Simulation summary

1. NbTaPdS4Se2 (Cm): HSE06+D3(BJ) ΔE_f -0.99 eV per atom
2. Nb-Ga compound Nb2Ga (I4/mmm): RPA@r²SCAN ΔE_f -0.25 eV per atom
3. ordered Mg0.5Zn0.5Se (P3m1): DFT-r2SCAN ΔE_f -1.14 eV per atom
4. Sc4As3S (Cmmm): r²SCAN+rVV10 (remark: doubtful: it includes the strain energy of another functional's geometry) ΔE_f -1.79 eV per atom
5. KCsS (potassium cesium sulfide) (P6_3/mmc): DFT-HSE06 ΔE_f -0.92 eV per atom
6. ordered Ga0.625Al0.375Sb (R3m): DFT-PBEsol ΔE_f -0.12 eV per atom
7. nisbite (nickel diantimonide): WC (remark: doubtful: it includes the strain energy of another functional's geometry) ΔE_f -0.23 eV per atom [experiment: formation enthalpy = -74.1 kJ/mol (ε)]
8. K3LuBrCl5 (P1): r²SCAN+D3(BJ)-ATM+SOC ΔE_f -2.42 eV per atom
9. MoCo4Al3 (P4/mmm): SevenNet-0 (machine-learned potential) ΔE_f -0.45 eV per atom
10. Mg3Mn2HgSe6 (magnesium manganese mercury selenide) (P3m1): r²SCAN+rVV10 (remark: not the ground state) ΔE_f -1.05 eV per atom
11. Ga4AlAs3Sb2 (R3m): DFT-HSE06 ΔE_f -0.37 eV per atom
12. PbS2 (lead disulfide) (Fd-3m): PET-OMat-S (machine-learned potential) ΔE_f 0.03 eV per atom
13. CoNiW2Sb4 (cobalt nickel tungsten antimonide) (P-3m1): SevenNet-l3i5 (machine-learned potential) (remark: doubtful: it relaxed to a cell whose proportions differ from the given one's by over 8%) ΔE_f 0.29 eV per atom
14. Ti-Nb-W-Al compound TiNbWAl (P4mm): revTPSS ΔE_f -0.23 eV per atom
15. Zr2TaIn (P4/mmm): PET-OMat-S (machine-learned potential) ΔE_f -0.13 eV per atom
16. ZnCd2MgSO3 (Pm): DFT-r2SCAN ΔE_f -1.54 eV per atom
17. Zn5STe4 (I-4m2): DFT-r2SCAN ΔE_f -0.62 eV per atom
18. Cd3Hg3Se2Te4 (Cm): PET-MAD-S 1.6 (machine-learned potential) ΔE_f -0.43 eV per atom
19. Ga2SrSe2Te2 (Cccm): DFT-r2SCAN ΔE_f -1.05 eV per atom
20. La4Te3SeS2 (Pm): HSE06+D3(BJ) ΔE_f -1.94 eV per atom
21. HgPb2Sn2Te5 (mercury lead tin telluride) (Imm2): DFT-PBEsol ΔE_f -0.26 eV per atom
22. ScNb2B6 (scandium niobium boride) (P6/mmm): DFT (LDA) ΔE_f -0.94 eV per atom
23. Zr-Ru-Rh-Ga compound ZrRuRhGa (F-43m): BEEF-vdW ΔE_f -0.77 eV per atom
24. Ti2GeO (R3m): DFT (LDA) ΔE_f -1.63 eV per atom